With r²SCAN+rVV10, we obtain for the reaction H2O(g) → O(surface) + H2(g) on O/Si₀.₅Ge₀.₅(100)-p(2×2) (buckled dimers) at 19.6 O nm⁻², from the clean surface (1.23 nm² surface cell) (remark: this method missed its lab check on metals; a rebuilt layer, which a real surface needn't reach; one random arrangement of the alloy) a mean energy change of the reaction on going from zero to this coverage of -1.62 eV.
With optB88-vdW//rev-vdW-DF2, we obtain for atomic H adsorbed on Rh(211) precovered with 5.6 CO per nm² (1.07 nm² cell) (remark: the same calculation in rev-vdW-DF2 missed its lab check on clean surfaces) a ΔE_form, H₂(g) reference of -0.39 eV and a shift in adsorption energy vs. the clean surface (positive if weaker) of 0.13 eV.
With HSE06 on r²SCAN geometries, we obtain for an In atom (with a share of the trapped electrons; neighbours O at 2.11, 2.13 and 2.18 Å; nearest metal Ga at 2.75 Å; 1.49 Å from the defect) at an O vacancy (charge 0; the missing O was bonded to 1 In and 2 Ga; nearest metals In at 1.5 Å, Ga at 1.8 Å, Ga at 2.5 Å, Ga at 3.0 Å and Ga at 3.6 Å) in a-In-Ga-O (cation ratio In:Ga = 1:1) (remark: such values missed their lab check, which had only other elements; a learned potential made the glass) a nuclear quadrupole interaction constant C_Q(¹¹⁵In) of 164 MHz and an EFG asymmetry parameter η of 0.75.
Calculations on the reaction O-H* + PCl3 → O-PCl2* + HCl (first ligand exchange) on (1̄11) surface of monoclinic HfO₂, hydroxylated with 2.3 terminal and 2.3 bridging OH per nm² (1.31 nm² supercell) with RPBE//r²SCAN+rVV10 (remark: not checked against measurements) yield a pre-reaction adsorption energy (negative = energetically favorable) of 0.34 eV and a reaction energy from separated reactants to separated products of -0.35 eV.